Simulation summary

Crystal & Symmetry & Functional & Result & lab value \\
\hline
spinel magnesium orthogermanate & - & r2SCAN+rVV10 & m*_DOS,e 0.35 m_e; hole DOS mass 7.95 m_e; minimum interband spacing to the next-higher band over near-edge electron states 1.47 eV; lightest principal electron mass 0.36 m_e; electron effective mass in the heaviest direction 0.36 m_e; energy separation between the CBM and the opposite-spin conduction band edge 0.00 eV & - \\
LiScGeO4 & Pnma & r2SCAN+rVV10 & m*_DOS,e 0.62 m_e; hole DOS mass 4.81 m_e; minimum interband spacing to the next-higher band over near-edge electron states 0.48 eV; lightest principal electron mass 0.58 m_e; electron effective mass in the heaviest direction 0.74 m_e; energy separation between the CBM and the opposite-spin conduction band edge 0.00 eV & - \\
Sm4O4Se3 & Amm2 & r2SCAN+rVV10 & m*_DOS,e 0.73 m_e; hole DOS mass 1.46 m_e; minimum interband spacing to the next-higher band over near-edge electron states 1.36 eV; lightest principal electron mass 0.08 m_e; electron effective mass in the heaviest direction 3.99 m_e; energy separation between the CBM and the opposite-spin conduction band edge 0.00 eV & - \\
monoclinic F2 Na1 Nb1 O2 & P21/c & r2SCAN+rVV10 & m*_DOS,e 7.50 m_e; hole DOS mass 13.42 m_e; minimum interband spacing to the next-higher band over near-edge electron states 0.00 eV; lightest principal electron mass 1.10 m_e; energy separation between the CBM and the opposite-spin conduction band edge 0.00 eV; energy separation to the next conduction band at the CBM 0.05 eV & - \\
rhombohedral Ba3 Mo1 O6 & R-3 & r2SCAN+rVV10 & m*_DOS,e 2.91 m_e; hole DOS mass 14.71 m_e; minimum interband spacing to the next-higher band over near-edge electron states 0.12 eV; lightest principal electron mass 1.36 m_e; electron effective mass in the heaviest direction 1.68 m_e; energy separation between the CBM and the opposite-spin conduction band edge 0.00 eV & - \\
stannite Ag2CdGeSe4 & I-42m & r2SCAN+rVV10 & m*_DOS,e 0.06 m_e; hole DOS mass 1.42 m_e; minimum interband spacing to the next-higher band over near-edge electron states 2.14 eV; lightest principal electron mass 0.06 m_e; electron effective mass in the heaviest direction 0.10 m_e; energy separation between the CBM and the opposite-spin conduction band edge 0.00 eV & - \\
orthorhombic Mg7 N6 Si1 & Ibam & r2SCAN, without spin-orbit coupling, at 300 K & m*_DOS,e 0.28 m_e; hole DOS mass 1.32 m_e & - \\
tetragonal Be1 Hg1 S2 & I-42d & DFT-r2SCAN & m*_DOS,e 0.25 m_e; hole DOS mass 1.01 m_e; minimum interband spacing to the next-higher band over near-edge electron states 0.78 eV; lightest principal electron mass 0.24 m_e; electron effective mass in the heaviest direction 0.32 m_e; energy separation between the CBM and the opposite-spin conduction band edge 0.00 eV & - \\
olivine-type cadmium orthogermanate & Pnma & r2SCAN+rVV10 & m*_DOS,e 0.26 m_e; hole DOS mass 4.17 m_e; minimum interband spacing to the next-higher band over near-edge electron states 1.82 eV; lightest principal electron mass 0.25 m_e; electron effective mass in the heaviest direction 0.28 m_e; energy separation between the CBM and the opposite-spin conduction band edge 0.00 eV & Cd2GeO4 (amorphous): electron mass 0.33 m_e \\
alpha-zirconium tungstate & - & r2SCAN+rVV10 & m*_DOS,e 9.65 m_e; hole DOS mass 11.25 m_e; minimum interband spacing to the next-higher band over near-edge electron states 0.00 eV; lightest principal electron mass 3.16 m_e; electron effective mass in the heaviest direction 3.16 m_e; energy separation between the CBM and the opposite-spin conduction band edge 0.00 eV & - \\
orthorhombic Ge1 N4 Sn1 Zn2 & Pmn21 & DFT-r2SCAN & m*_DOS,e 0.14 m_e; hole DOS mass 1.42 m_e; minimum interband spacing to the next-higher band over near-edge electron states 2.16 eV; lightest principal electron mass 0.13 m_e; electron effective mass in the heaviest direction 0.16 m_e; energy separation between the CBM and the opposite-spin conduction band edge 0.00 eV & - \\
orthorhombic ordered Mg0.5Zn0.5S & Pna21 & DFT-r2SCAN & m*_DOS,e 0.25 m_e; hole DOS mass 3.07 m_e; minimum interband spacing to the next-higher band over near-edge electron states 0.85 eV; lightest principal electron mass 0.24 m_e; electron effective mass in the heaviest direction 0.27 m_e; energy separation between the CBM and the opposite-spin conduction band edge 0.00 eV & - \\
orthorhombic SrZnO2 (strontium zinc oxide) & Pnma & r2SCAN+rVV10 & m*_DOS,e 0.34 m_e; hole DOS mass 6.99 m_e; minimum interband spacing to the next-higher band over near-edge electron states 1.26 eV; lightest principal electron mass 0.31 m_e; electron effective mass in the heaviest direction 0.39 m_e; energy separation between the CBM and the opposite-spin conduction band edge 0.00 eV & - \\
hexagonal Be1 La3 S7 Sc1 & P63 & a calculation of effective masses (r2SCAN on HSE06's structure, without spin-orbit coupling) & m*_DOS,e 4.38 m_e; hole DOS mass 1.84 m_e; average effective mass of holes 1.09 m_e; minimum interband spacing to the next-higher band over near-edge electron states 0.99 eV; lightest principal electron mass 0.40 m_e; energy separation between the CBM and the opposite-spin conduction band edge 0.00 eV & - \\
monoclinic Nd1 O6 Ru1 Sr2 & C2/m & r2SCAN+rVV10 & m*_DOS,e 2.04 m_e; hole DOS mass 8.27 m_e; minimum interband spacing to the next-higher band over near-edge electron states 0.35 eV; lightest principal electron mass 0.64 m_e; electron effective mass in the heaviest direction 1.17 m_e; energy separation between the CBM and the opposite-spin conduction band edge 0.00 eV & - \\
chalcopyrite cadmium germanium phosphide & - & DFT-r2SCAN & m*_DOS,e 0.10 m_e; hole DOS mass 0.35 m_e; ⟨mh*⟩ (r²SCAN) 0.34 m_e; minimum interband spacing to the next-higher band over near-edge electron states 0.43 eV; lightest principal electron mass 0.10 m_e; electron effective mass in the heaviest direction 0.12 m_e & - \\